DFT results

When Ti2NbSn (space group P42/mmc) is calculated with PET-OMat-S (machine-learned potential) (remark: doubtful: the cell is unstable against strain in DFT), the shear modulus (Hill average) is 29.03 GPa, the Young's modulus (Hill average) is 80.59 GPa, the elastic constant C11 is 179.2 GPa, the elastic constant C12 is 76.54 GPa, the elastic constant C13 is 90.09 GPa and the elastic constant C33 is 219.3 GPa.